DFT results

an O vacancy near the interface of amorphous Al2O3 on amorphous SiO2, 5.2 Å into the amorphous Al2O3 from interface 1 by HSE (remark: one site in one model; a metastable level; the glass itself may hold the carrier; includes a wider rearrangement of the stack; the carrier is trapped on other atoms nearby; a lower structure may be missing; this method missed its lab check) → (+2/+1) charge transition level above the VBM of amorphous Al2O3 4.83 eV